First-principles data

DFT (PBEsol) gives Mg2PdAl in P4/mmm a cell volume per atom of 17 Å^3/atom.